Simulation summary

| Crystal | System | Theory | Remark | Result |
|---|---|---|---|---|
| bare Au(111) | etch step HBr(g) → Br (on 3 Au) + H (on 1 Au) (HBr breaking its H-Br bond), 1.16 nm² cell | RPBE//r²SCAN+rVV10 | not checked against measurements | intrinsic activation energy (relative to the adsorbed reactant) 0.51 eV; transition state energy with respect to the separated reactants 0.65 eV; E_b,rev 0.23 eV; highest overall barrier between any state and a later state on the energy profile 0.65 eV |
| bare monoclinic ZrO₂(1̄11) slab | etch step CF3I(g) → CF3 (on 1 O and 1 Zr) + I (on 2 Zr) (CF3I breaking its C-I bond), 1.33 nm² surface cell | HSE06-D3(BJ)//r²SCAN+rVV10 | not checked against measurements | energy barrier from the adsorbed reactants to the transition state 2.06 eV; TS energy relative to isolated reactants 1.30 eV; E_a (reverse) 4.43 eV; overall barrier height (largest energy of any state relative to any preceding state) 2.06 eV |
| H-passivated Si(100)-2×1 with each dimer atom bonded to one H | reaction Hf(MeCp)2Me(OMe) → Hf(MeCp)2(OMe)* + Me* (opening one of the surface's Si-Si bonds; Hf(MeCp)2Me(OMe) = methoxo(methyl)bis(methylcyclopentadienyl)hafnium), 1.18 nm² supercell | ωB97M-V//r²SCAN+rVV10 | r2SCAN+rVV10 missed its lab check on barriers; from a constrained structure, not a true saddle | E_a from the adsorbed state 1.51 eV; E_TS relative to the separated reactants 0.66 eV |
| hydroxylated α-Al₂O₃(0001) with 15.3 bridging OH/nm² | reaction O-H* + O-ZrCl3* → (O)2ZrCl2* + HCl (later ligand exchange; following O-H* + ZrCl4 → O-ZrCl3* + HCl; the grafted Zr is bonded to one O and two OH of the surface), 1.37 nm² surface cell | r²SCAN+rVV10 | this method missed its lab check on barriers; other bonds change too | barrier height 1.62 eV; backward barrier from an intermediate 0.65 eV; effective energy barrier including the desorption step (largest climb from any state to any later state) 2.04 eV |